DFT results

formula	space group	case	theory	calculated band gap [eV]
monoclinic As1 Na2 Tl1	No. 11	(010) facet, film 6.8 angstroms in thickness	HISS+SOC	0.99